When CaSnS2 in P4/nmm, No. 129 (relaxed from the Pmn2_1 phase) is calculated with vdW-DF3-opt2, the energy relative to the P21/m phase is 0.00 meV/atom.